Formula, System, Functional, Remark, "Binding energy of S relative to a free S atom (positive if bound), Fermi level at the VBM of amorphous InGaZnO4 [eV]", "Binding energy Eb referenced to an isolated S atom, positive for a bound state, for the Fermi level at the middle of the amorphous InGaZnO4 band gap [eV]"
oxygen-vacancy–sulfur complex near the amorphous SiO2/amorphous InGaZnO4 interface (model no. 2), distance from interface 1 into the amorphous InGaZnO4: 3.2 Å, HSE06 hybrid DFT, one site in one model; a nearby site is lower; a lower state of another sort isn't counted; a lower structure may be missing; not checked against measurements, 0.36, 2.99